First-principles data

Crystal; Symmetry; Case; Functional; Remark; Result
Cd4HgSe2Te3; R3m; (010) surface, 6.7 Å film; r2SCAN; -; surface energy σ 0.28 J m⁻²
ZrTi4Ir intermetallic; C2/m; (100) surface plane, 16.1 Å thick; rev-vdW-DF2; -; average DOS within approximately ±0.2 eV of the Fermi level 1.250 states/eV per atom
Fe5Ni6Cu; Cmmm; (010) surface, 10.5 Å film; r2SCAN; -; "average DOS within approximately ±0.2 eV of the Fermi level 0.651 states/eV per atom; spin polarization P close to the Fermi level -68.48 %; largest single-site spin moment (m_max) 3.307 μB"
calcium platinum aluminum germanide (CaPt2AlGe); P4/nmm; neutral Ca-on-Al antisite defect, 30 atoms per supercell, pure elements as reference; r2SCAN+SOC; doubtful: it includes the strain energy of another functional's geometry; defect formation enthalpy ΔHf 1.51 eV